Calculated properties

cubic perovskite calcium stannate [Pm-3m, cubic] was studied in PBEsol (remark: doubtful), where its m_h* (harmonic average over directions) equals 0.997 mₑ.
Within PBEsol, PZT 50/50 (Pb2ZrTiO6) [Fm-3m, cubic] is found to have a m_h* (harmonic average over directions) of 0.439 mₑ.
Within PBEsol, Mg5S3SeTe [Imm2] (remark: doubtful) is found to have a m_h* (harmonic average over directions) of 0.634 mₑ.
Within r²SCAN, GeSi6C7 [R3m, rhombohedral] is found to have a m_h* (harmonic average over directions) of 0.584 mₑ.